crystal & symmetry & method & result \\
\hline
Mg3TiCo2 & Fd-3m & r2SCAN & magnitude of C_Q(Ti) 16.9 MHz; highest zero-field quadrupole resonance frequency of the Ti nuclei 3.61 MHz; EFG tensor eigenvalue V_zz for Co 0.66 ×10²¹ V/m²; Co-site field-gradient asymmetry parameter 0.00; magnitude of C_Q(Co) 6.75 MHz; highest zero-field quadrupole resonance frequency of the Co nuclei 1.45 MHz \\
BaPt4In4 & P42/nmc, tetragonal & r2SCAN & magnitude of C_Q(In) 91.2 MHz; highest zero-field quadrupole resonance frequency of the In nuclei 14.9 MHz \\
Sc2PdAl3 & P63/mmc & r2SCAN & magnitude of C_Q(Pd) 30.5 MHz; highest zero-field quadrupole resonance frequency of the Pd nuclei 9.14 MHz; EFG tensor eigenvalue V_zz for Al -0.96 ×10²¹ V/m²; Al-site field-gradient asymmetry parameter 0.66; magnitude of C_Q(Al) 3.42 MHz; highest zero-field quadrupole resonance frequency of the Al nuclei 0.957 MHz \\
RbKGeSeS2 & C2/m, monoclinic & r2SCAN+rVV10 & magnitude of C_Q(K) 1.20 MHz; highest zero-field quadrupole resonance frequency of the K nuclei 0.682 MHz; EFG tensor eigenvalue V_zz for Ge -8.63 ×10²¹ V/m²; Ge-site field-gradient asymmetry parameter 0.76; magnitude of C_Q(Ge) 40.9 MHz; highest zero-field quadrupole resonance frequency of the Ge nuclei 6.49 MHz \\
BaMgAg2Ga & Imm2, orthorhombic & r2SCAN & magnitude of C_Q(Mg) 4.33 MHz; highest zero-field quadrupole resonance frequency of the Mg nuclei 1.21 MHz; EFG tensor eigenvalue V_zz for Ga -4.83 ×10²¹ V/m²; Ga-site field-gradient asymmetry parameter 0.67; magnitude of C_Q(Ga) 20.0 MHz; highest zero-field quadrupole resonance frequency of the Ga nuclei 10.7 MHz \\
MgZnPtO4 & Imma, orthorhombic & r2SCAN & magnitude of C_Q(Zn) 16.7 MHz; highest zero-field quadrupole resonance frequency of the Zn nuclei 4.90 MHz \\
TiNb2Mn & I4/mmm, tetragonal & r2SCAN & magnitude of C_Q(Mn) 6.25 MHz; highest zero-field quadrupole resonance frequency of the Mn nuclei 1.88 MHz \\
BaYCuCoO5 & P4mm & r2SCAN+U & magnitude of C_Q(Co) 189 MHz; highest zero-field quadrupole resonance frequency of the Co nuclei 40.5 MHz \\
CsLi2Sb & Pmmn, orthorhombic & r2SCAN+rVV10 & magnitude of C_Q(Li) 0.259 MHz; highest zero-field quadrupole resonance frequency of the Li nuclei 0.130 MHz; EFG tensor eigenvalue V_zz for Sb 6.07 ×10²¹ V/m²; Sb-site field-gradient asymmetry parameter 0.49; magnitude of C_Q(Sb) 79.6 MHz; highest zero-field quadrupole resonance frequency of the Sb nuclei 22.9 MHz \\
RbK2LiCl4 & Cmcm, orthorhombic & r2SCAN+rVV10 & magnitude of C_Q(K) 0.984 MHz; highest zero-field quadrupole resonance frequency of the K nuclei 0.518 MHz; EFG tensor eigenvalue V_zz for Li -0.027 ×10²¹ V/m²; Li-site field-gradient asymmetry parameter 0.02; magnitude of C_Q(Li) 0.026 MHz; highest zero-field quadrupole resonance frequency of the Li nuclei 0.013 MHz \\
Li2CrO2F & P-3m1, trigonal & r2SCAN+U & magnitude of C_Q(Cr) 1.00 MHz; highest zero-field quadrupole resonance frequency of the Cr nuclei 0.502 MHz; EFG tensor eigenvalue V_zz for O -1.18 ×10²¹ V/m²; O-site field-gradient asymmetry parameter 0.15; magnitude of C_Q(O) 0.733 MHz; highest zero-field quadrupole resonance frequency of the O nuclei 0.219 MHz \\
Li2NiMn3O8 & P4332 & r2SCAN+U & magnitude of C_Q(Ni) 4.93 MHz; highest zero-field quadrupole resonance frequency of the Ni nuclei 2.46 MHz; EFG tensor eigenvalue V_zz for Mn -1.53 ×10²¹ V/m²; Mn-site field-gradient asymmetry parameter 0.74; magnitude of C_Q(Mn) 12.2 MHz; highest zero-field quadrupole resonance frequency of the Mn nuclei 3.37 MHz \\
C10H10Cl4CuN2S & P-1, triclinic & r2SCAN+rVV10 & magnitude of C_Q(S) 35.7 MHz; highest zero-field quadrupole resonance frequency of the S nuclei 20.1 MHz \\
BaRuTeO6 & P312, trigonal & r2SCAN & magnitude of C_Q(O) 5.53 MHz; highest zero-field quadrupole resonance frequency of the O nuclei 1.50 MHz \\
CaLaGa & P63/mmc & r2SCAN & magnitude of C_Q(La) 27.7 MHz; highest zero-field quadrupole resonance frequency of the La nuclei 5.93 MHz; EFG tensor eigenvalue V_zz for Ga -0.04 ×10²¹ V/m² \\
LaCo3Cu2 & P6/mmm, hexagonal & r2SCAN & magnitude of C_Q(Co) 46.3 MHz; highest zero-field quadrupole resonance frequency of the Co nuclei 9.79 MHz; EFG tensor eigenvalue V_zz for Cu -6.49 ×10²¹ V/m²; Cu-site field-gradient asymmetry parameter 0.00; magnitude of C_Q(Cu) 34.5 MHz; highest zero-field quadrupole resonance frequency of the Cu nuclei 17.3 MHz \\